First-principles data

We ran HSE06 hybrid DFT on interstitial H near the interface of amorphous Al2O3 on bixbyite In2O3(001) (4.9 Å into the amorphous Al2O3 from interface 2, bonded to 1 O at charge +1, bonded to 2 Al at charge -1) (remark: one site in one model; this method missed its lab check) and found that its one third of the trace of the 1H hyperfine tensor A, atom with the most spin, charge state 0 is 1393.2 MHz.